Simulation summary

Q: What does DD-r2SCANH give for CN2OS2 (P212121)?
A: The computed smallest direct gap is 5.004 eV.

Task: estimate the HSE result for rhombohedral Ba$_4$As$_2$HBr (R$\bar{3}$m, rhombohedral) (remark: without LO-TO splitting).
Answer: highest zone-center phonon 582 cm⁻¹

Task: estimate the GGA-PBEsol result for monoclinic In$_2$NaKIBr$_3$ (Pm, monoclinic).
Answer: hole mass (harmonic mean over directions) 0.879 m_e, shear modulus (Hill average) 6.74 GPa, Young's modulus (Hill average) 17.92 GPa, highest zone-centre vibration of the computed cell 143.4 cm⁻¹, energy of mixing from KNaIn2I4 and KNaIn2Br4 in the P2/m structure 1.185 meV/atom and Poisson's ratio (Hill average) 0.329

Q: What does LDA give for MoCl6 (R-3) (at 8 GPa)?
A: The lowest optical phonon at the zone centre (negative if imaginary) is 122.0 cm⁻¹.

Task: estimate the WC result for cubic AlNiCrTi (F$\bar{4}$3m, cubic) (+1.2% [001] uniaxial strain).
Answer: density of states within about 0.2 eV of the Fermi level 1.761 states/eV per atom, mean Fermi velocity 1.307 10⁵ m/s, spin polarisation near the Fermi level -63.04 % and largest spin moment on one atom 1.433 μB

Task: estimate the r²SCAN result for rhombohedral ZnGdAsO (R$\bar{3}$m, rhombohedral).
Answer: largest spin moment on one atom 6.751 μB

Q: What does r²SCAN give for trigonal Zn$_5$Be$_3$S$_5$Se$_3$ (P3m1, trigonal)?
A: The lowest optical phonon at the zone centre (negative if imaginary) is 33.64 cm⁻¹, the mean electronic relative permittivity is 5.598, the long-wavelength refractive index (mean over directions) is 2.366 and the birefringence (extraordinary less ordinary index) is 0.018.

Q: What does HSE03+SOC give for Cd5STe4 (R3m) (on the lattice of Hg5STe4)?
A: The computed band gap is 0.65 eV.